When Ag8Cu8Hg7MnGe8S32 in I-4 is calculated with DFT-r2SCAN (remark: the magnetic order is undecided), the total magnetic moment per atom is 0.08 μB/atom.
We ran DFT-r2SCAN on ErMgNi in P-62m (remark: 4f moments left out) and found that its total magnetic moment per atom is 0.00 μB/atom.
We ran DFT-r2SCAN on Sr<sub>16</sub>Al<sub>24</sub>O<sub>48</sub>Se<sub>3</sub>Br in F-43m and found that its total magnetic moment per atom is 0.00 μB/atom.
When AcBi16Sc15O48 in R3 is calculated with r2SCANh, the total magnetic moment per atom is 0.00 μB/atom.
We ran r2SCAN+U on Cu32Cd15FeO64 in I-4 (remark: the magnetic order is undecided) and found that its total magnetic moment per atom is 0.04 μB/atom.
We ran DFT-r2SCAN on MnCoGa in P4/nmm (remark: the magnetic order is undecided) and found that its total magnetic moment per atom is 0.31 μB/atom.
We ran r2SCAN+rVV10 on Ca<sub>8</sub>Mn<sub>15</sub>GeSb<sub>16</sub> in Cm and found that its total magnetic moment per atom is 0.12 μB/atom.
When Cu<sub>3</sub>GaTe<sub>4</sub> in I-42m is calculated with r2SCAN+rVV10, the total magnetic moment per atom is 0.00 μB/atom.
We ran HSEsol on In<sub>6</sub>WO<sub>12</sub> in R-3 and found that its total magnetic moment per atom is 0.00 μB/atom.
We ran DFT-r2SCAN on MnCo<sub>7</sub> in Fm-3m and found that its total magnetic moment per atom is 1.98 μB/atom.
When Zr<sub>3</sub>Ru<sub>3</sub>Ge<sub>2</sub>B in P-62m is calculated with DFT-r2SCAN, the total magnetic moment per atom is 0.00 μB/atom.
We ran DFT-r2SCAN on Be<sub>2</sub>GeSiP<sub>4</sub> in I-4 and found that its total magnetic moment per atom is 0.00 μB/atom.
When Ba<sub>16</sub>Mn<sub>7</sub>VO<sub>32</sub> in Cm is calculated with r2SCANh (remark: the magnetic order is undecided), the total magnetic moment per atom is 0.18 μB/atom.
When MgNi5As2 in Immm is calculated with DFT-PBEsol, the total magnetic moment per atom is 0.00 μB/atom.
We ran r2SCAN+rVV10 on CuHg<sub>2</sub>AlTe<sub>4</sub> in I-42m and found that its total magnetic moment per atom is 0.00 μB/atom.
When Rb16K7BaRh8Cl48 in Cm is calculated with HSEsol (remark: the magnetic order is undecided), the total magnetic moment per atom is 0.01 μB/atom.